HI on Ru(0001) with 0.6 p-cymene nm⁻² preadsorbed, 1.59 nm² cell, cymene: p-cymene by rev-vdW-DF2 (remark: an adsorbed state may be short-lived) -> shortest bond from adsorbate I to surface Ru 2.69 Å, I-H bond length within the adsorbate 1.73 Å